* K₂CdTiO₄ (potassium cadmium titanium oxide) [I4̄], shear strain of +2.25% between the [001] and [110] directions: DFT-r2SCAN nearest-neighbor distance averaged over all atoms 2.088 Å, shortest O–neighbor distance in the first coordination shell 1.822 Å, longest O bond length in the first coordination shell 1.828 Å
* Fe₂S₃ (iron sulfide) [P2₁/m]: DFT-PBEsol electronic density of states near the Fermi level (within about 0.2 eV) 0.698 states/eV per atom, degree of spin polarisation around E_F -6.73 %, highest spin magnetic moment among all atomic sites 0.200 μB, relative energy vs. the C2/m polymorph -162.2 meV atom⁻¹
* Pd₃In intermetallic [Pm3̄m], +1.2% equibiaxial strain in (110): DFT-HSE06 electronic density of states near the Fermi level (within about 0.2 eV) 0.419 states/eV per atom, average v_F 6.451 10⁵ m/s
* KScTe₂ (potassium scandium telluride) [P6₃/mmc]: evGW@r2SCAN calculated direct gap E_g,dir 3.328 eV
* Cu3FeSe2S2 [Cmm2]: DFT-r2SCAN electronic density of states near the Fermi level (within about 0.2 eV) 0.386 states/eV per atom, degree of spin polarisation around E_F 86.90 %, highest spin magnetic moment among all atomic sites 3.031 μB
* Pd3NiCu2 [P4/mmm]: vdW-DF-cx magnetic moment 0.22 μ_B/atom
* HfZr2C2 [Immm]: GAM calculated E_g 0.00 eV
* Ga2Al4Sb3As3 [Cm]: DFT-PBEsol formation energy -0.20 eV per atom